PET-OMat-S (machine-learned potential) predicts that PdCo5 (No. 187) has an average volume per atom of 11.7 Å³/atom.
MACE-MPA-0 (machine-learned potential) gives HfTiO4 (No. 8) (+1% biaxial strain parallel to (010)) an average volume per atom of 13.8 Å³/atom.
PET-OMat-S (machine-learned potential) predicts that TiMo (Cmmm) (at 12 GPa) has an average volume per atom of 15.0 Å³/atom.
DFT-PBEsol gives Ga3AsSb2 (Imm2) (+1.6% biaxial strain in the (001) plane) an average volume per atom of 27.1 Å³/atom.